With r²SCAN on HSE06 geometries, we obtain for the H_{i}-V_{P} complex in 3C-GaP (charge +1, spin 1/2, about Cs symmetry, nucleus: P with 4 Ga at 2.35 to 2.38 Å, 2.37 Å from the atom with the most spin, mean of 2 alike) (remark: this charge is never the stable one; the isotropic part lacks core polarization) an isotropic ³¹P hyperfine coupling constant of 52.1 MHz and a dipolar ³¹P hyperfine coupling T (A∥ = A_iso + 2T) of 7.52 MHz.